{"formula": "clean Ta(110) surface", "case": "Cl atom (bonded to 3 Ta of the surface; one of 3 alike) of reacted SiCl4 (split into ClSi (on Ta) and 3 × Cl (on Ta)), surface coverage 0.81 nm⁻²", "xc": "PBEsol ΔSCF on r²SCAN+rVV10 geometries", "remark": "not checked against measurements; other products may be lower", "BE(Cl 2p3/2) + Φ(adsorbate-free surface) − BE(Cl 2p3/2, Cl bonded to Si in SiCl₄ gas) [eV]": -2.12}
{"formula": "amorphous In-Zn oxide (In:Zn = 1:2)", "case": "Zn atom (with a share of the trapped electrons; neighbours O at 1.99, 2.00 and 2.02 Å; nearest metal Zn at 2.48 Å; 1.78 Å from the defect) at an O vacancy (charge 0; the missing O was bonded to 4 Zn; nearest metals Zn at 1.6 Å, Zn at 1.7 Å, Zn at 1.8 Å, Zn at 2.4 Å and Zn at 3.4 Å)", "xc": "r2SCAN", "remark": "a learned potential made the glass", "excess s-electron population in the atomic sphere over that of the same atom in the absence of the defect": 0.05}
{"formula": "reaction of [TiO(H₂O)₅]²⁺ with C₂H₄O₃ in water to give [Ti(C₂H₃O₃)(OH)(H₂O)₄]²⁺ and H₂O", "case": "ligand, in any protonation state: glycolate", "xc": "ωB97M-V/C-PCM//B3LYP-D4 with no outer waters", "remark": "not checked against measurements, and ωB97M-V/SMD's mean absolute error on binding constants is 9.3 log units", "log K value for the reaction at 25 °C": -0.7}
{"formula": "the reaction SiCl4* → SiCl3* + Cl* on Si-terminated Mo3Si(110) precovered with 4.4 Cl per nm²", "case": "1.35 nm² cell", "xc": "harmonic transition-state theory on r²SCAN+rVV10//rev-vdW-DF2", "remark": "the same calculation in rev-vdW-DF2 missed its lab check on clean surfaces' barriers; any barrier to entering the layer is left out; DFT didn't follow the whole path", "common logarithm of the reaction probability per surface collision from the gas phase at 300 °C, layer blocking not included": -1.8}
{"formula": "Ni2Al3", "sg": "P-3m1", "case": "interstitial N, another low site, N next to 4 Al, host Ni displaced off the lattice sites, 1.32 Å from the nearest ideal Ni site", "xc": "RPBE on rescaled r²SCAN geometries", "remark": "not checked against measurements; the lowest interstitial has a host atom off its site, which may take a high barrier to reach", "relative energy above the r2SCAN lowest-energy site, where N has 4 Al nearest neighbors and host Ni atoms are relaxed off their lattice sites, no ZPE [eV]": 0.00}
{"formula": "Al(CH₃)₃F* → Al(CH₃)₂F* + CH₃* on Al/Ru-terminated RuAl(110)", "xc": "optB88-vdW//rev-vdW-DF2", "remark": "this method puts whole depositions too far uphill; a bond is so stretched that an adsorbate may be little more than its pieces", "reaction energy with each species adsorbed separately [eV]": -0.97}
{"formula": "reaction Ru(dmbd)(CO)3* → Ru(CO)3* + dmbd* on Ru(10-15) precovered with 5.9 O per nm²", "case": "1.69 nm² cell, dmbd: 2,3-dimethylbutadiene", "xc": "rev-vdW-DF2", "remark": "this method missed its lab check on clean surfaces' barriers; the layer rearranges into a higher form than its reference, and a lower one may exist; the search may have missed a lower arrangement of the layer; a lower path, on which other bonds change too, may exist; DFT didn't follow the whole path", "intrinsic activation energy of the surface step, from the adsorbed reactant [eV]": 1.16, "ETS − E(gas-phase reactant) [eV]": -2.08}
{"formula": "ordered Hf₀.₅Zr₀.₅O₂", "sg": "No. 7", "case": "Y–W complex (Y(Zr)–W(Hf)), alloy with ordered site occupancies, energetically preferred defect structure taken separately for each charge", "xc": "HSE06", "remark": "not checked against measurements", "ε(0/-) − Ev [eV]": 3.72, "dε(0/-1)/dP, referenced to the VBM [meV/GPa]": 11, "shift per unit pressure of the (0/-1) trap depth measured from the conduction band edge, EC − ET [meV/GPa]": 0}
{"formula": "Si vacancy with N in place of C beside it near the interface of SiO2 on the polar faces of 4H-SiC", "case": "distance from interface 1 3.2 Å, within 4H-SiC, (0001) Si-face in contact with SiO₂", "xc": "HSE06", "remark": "one site in one model; the defect moves or rebonds away from this site; its rebonding leaves an atom further out short of a bond; this method missed its lab check", "isotropic part of the C1̄3 hyperfine tensor on the atom with the most spin, charge state +2 [MHz]": 178.2}
{"formula": "a single Re adatom on Ti(0001)", "case": "unreacted with the surface", "xc": "r²SCAN+rVV10", "remark": "this method missed its lab check; the slab's magnetism may be an artefact", "energy released on adsorbing a free atom from vacuum (positive if exothermic) [eV]": 6.21}
{"formula": "V single atom on defective free-standing 1H-WSe₂ monolayer with a seven-atom vacancy (1 W + its 6 Se neighbours)", "xc": "RPBE on r²SCAN+rVV10 geometries", "remark": "the same calculation in r2SCAN+rVV10 missed its lab check; includes a lasting relaxation of the sheet; the empty opening is metastable", "E_ads at the most favorable site, referenced to the isolated atom, positive for binding [eV]": 6.00, "ΔETS for atom permeation, referenced to the gas-phase atom [eV]": -5.36, "energy of the lowest-energy site referenced to the adatom on the pristine sheet [eV]": -4.84, "relative energy of the pass-through transition state (zero: adatom on pristine sheet) [eV]": -4.21}
{"formula": "wurtzite AlN", "sg": "P63mc", "case": "Ca on Al's site next to interstitial H, charge +1, spin 1/2, about C1 symmetry, nucleus: Al with 4 N at 1.85 to 1.94 Å, 1.94 Å from the atom with the most spin", "xc": "HSE06", "quadrupole coupling constant CQ(²⁷Al) [MHz]": 9.42, "electric field gradient asymmetry parameter": 0.43, "local spin population from Voronoi analysis [electrons]": -0.001, "atomic s spin population ρs (PAW sphere) [electrons]": -0.003, "l = 1 component of the spin population in the atom's PAW sphere [electrons]": -0.005, "d-orbital spin population in the atom's PAW sphere [electrons]": 0.003}
{"formula": "SiI₄(ads) on Ti₅Si₃(0001) with Si/Ti termination", "xc": "rev-vdW-DF2", "remark": "the program warned about an electronic state; some starts fell apart, so it may be short-lived", "shortest I–Ti bond length between adsorbate and surface [Å]": 2.79, "length of the longest I-Si bond within the adsorbed species [Å]": 2.67}
{"formula": "polar orthorhombic hafnia", "sg": "No. 29", "case": "H–Ta complex (Hᵢ–Ta(Hf)), spin-1/2 center with charge -1 and roughly C1 symmetry", "xc": "DD-PBE0 on HSE06 geometries", "remark": "the electron may be partly the host's own", "net unpaired spin on all hydrogen atoms combined [electrons]": 0.05, "net unpaired spin on all hafnium atoms combined [electrons]": 0.06, "net unpaired spin on all oxygen atoms combined [electrons]": 0.23, "net unpaired spin on all tantalum atoms combined [electrons]": 0.66}
{"formula": "Si-Ge bond breaking by H2O in the water-solvated Si(OH)F₂-GeH₃ cluster model of SiGe", "case": "pure water, 3 explicit water molecules added, via the associative pathway", "xc": "LC-ωPBE-D3(BJ)/SMD//B3LYP-D4", "remark": "this method missed its lab check", "Gibbs energy change ΔG for forming the prereaction complex from the separated reactants at 25 °C [kJ/mol]": 13.0, "ΔG_TS1 vs. isolated reactants (Si–O bond making plus 2 H transfers, T = 25 °C) [kJ/mol]": 47.4, "free energy of intermediate 1 (adduct) at 25 °C with respect to the separated reactants [kJ/mol]": 32.5, "ΔG(isolated reactants → transition state 2) for cleavage of the Si–Ge bond at 25 °C [kJ/mol]": 87.7, "Gibbs energy of the 2nd intermediate with respect to the infinitely separated reactants at 25 °C (bond ruptured, new group attached to the centre) [kJ/mol]": 69.9, "free energy of the product complex with respect to the isolated reactants at 25 °C [kJ/mol]": -83.8}
{"formula": "monoclinic ZrO2", "sg": "P21/c", "case": "F on O's site next to Y on Zr's site, charge +1, spin 1/2, on the O site with 3 Zr at a mean 2.09 Å, about C1 symmetry, nucleus: O with 2 Zr at 2.16 to 2.18 Å and 1 Y at 2.40 Å, with the most spin", "xc": "HSE06", "¹⁷O isotropic hyperfine coupling constant [MHz]": -43.9, "¹⁷O dipolar hyperfine coupling T (A∥ = a_iso + 2T) [MHz]": -119, "CQ(¹⁷O) [MHz]": -14.5, "electric field gradient asymmetry parameter": 0.25, "local spin population from Voronoi analysis [electrons]": 0.808, "atomic s spin population ρs (PAW sphere) [electrons]": 0.011}
{"formula": "SiH₄(a) → SiH₃(a) + H(a) on Si-terminated t-WSi₂(112) predosed to a coverage of 8.0 Cl atoms/nm²", "case": "slab cell with a surface area of 1.24 nm²", "xc": "harmonic transition-state theory on r²SCAN+rVV10//rev-vdW-DF2", "remark": "the same calculation in rev-vdW-DF2 missed its lab check on clean surfaces' barriers; the surface itself rearranges; the layer rearranges into a lower form than its reference; the layer has a lower arrangement that the search missed; counts from the reactant's rearranged layer; may include a further rebuilding of the surface", "log10(kf/s⁻¹) at 200 °C": -5.8, "log10(kf/s⁻¹) at 300 °C": -2.9, "log10(kf/s⁻¹) at 400 °C": -0.8}
{"formula": "CH₃OH* → CH₂OH* + H* on acac-precovered Rh(111) (1.9 acac/nm²)", "case": "1.57 nm² cell, acac: acetylacetonate", "xc": "optB88-vdW//rev-vdW-DF2", "remark": "the same calculation in rev-vdW-DF2 missed its lab check on clean surfaces' barriers; the barrier may be too high, as the path starts above the reactants' lowest state; any barrier to entering the layer is left out", "ETS − E(gas-phase reactant) [eV]": -0.17}
{"formula": "bare Cu(110)", "case": "adsorbed product of the step SiMe3(NMe2) → SiMe3* + NMe2*, coverage 0.93 per nm²", "xc": "r²SCAN on r²SCAN+rVV10 geometries", "remark": "the product may have lower forms", "work function (WF) of the surface with the adsorbed species [eV]": 3.97}
{"formula": "HBr-induced splitting of Ga(OH)₂(H₂O)-SbH₂ (GaSb model cluster) at its Ga–Sb bond under aqueous conditions", "case": "3 more waters included explicitly, 1 mol dm⁻³ etchant with its components already associated, metal first takes up the new ligand", "xc": "ωB97M-V/SMD//B3LYP-D4", "remark": "this method missed its lab check; the change with temperature is unreliable; the metal has fewer neighbors than in many solids, so may react far more easily than its film; the metal may hold too few waters; ωB97M-V's barriers on metals are below measured ones", "Gibbs energy of activation at 80 °C taken as the largest increase from the reactants or any preceding minimum [kJ/mol]": 108.1, "log10 of the Eyring rate constant per bond (s⁻¹) at 80 °C and 1 M preassociated etchant": -3.1}
{"formula": "O vacancy with 2 N in place of 2 O beside it near the interface of orthorhombic Hf0.5Zr0.5O2(100) on amorphous SiO2", "case": "in o-Hf₀.₅Zr₀.₅O₂, 0.7 Å away from interface 1", "xc": "TASK", "remark": "one site in one model; a metastable level in HSE06; involves a charge at which two N have bonded as N2 or its anion; the defect moves or rebonds away from this site; includes a wider rearrangement of the stack; the same calculation in HSE06 missed its lab check", "(+5/+4) charge transition level above the VBM of orthorhombic Hf₀.₅Zr₀.₅O₂ [eV]": 1.15, "(+3/+2) charge transition level above the VBM of orthorhombic Hf₀.₅Zr₀.₅O₂ [eV]": 2.90, "(+2/+1) charge transition level above the VBM of orthorhombic Hf₀.₅Zr₀.₅O₂ [eV]": 3.83}
{"formula": "gaseous In(OSiH3)", "case": "name: (siloxo)indium", "xc": "binary-encounter-Bethe (BEB) theory on G0W0 levels//ωB97X-D3(BJ)", "remark": "this method missed its lab check", "peak electron-impact TICS [Å²]": 10.6}
{"formula": "IrCl(CO)₃* → Ir(CO)₃* + Cl* step on IrSi(011) with Si termination, axes b < a < c, and 19.1 Ir per nm² preadsorbed", "case": "slab cell with a surface area of 1.57 nm²", "xc": "optB88-vdW//rev-vdW-DF2", "remark": "the same calculation in rev-vdW-DF2 missed its lab check on clean surfaces' barriers; the clean surface's value is doubtful; it binds differently on the clean surface", "difference in gas-referenced transition-state energy between the covered and clean surfaces (covered − clean) [eV]": -0.89}
{"formula": "regular Si-O bond near the HfO₂/Si(001) interface", "case": "0.4 Å into the Si from interface 1, the upper (001) face of Si against HfO2, total charge 0, reaction: Si-O + H2O → Si-OH + H-O", "xc": "r²SCAN+rVV10", "remark": "one path at one site in one model; the bonds that change differ from those named; not checked against measurements", "forward activation energy [eV]": 1.50, "backward barrier [eV]": 0.77, "ΔE_rxn [eV]": 0.72}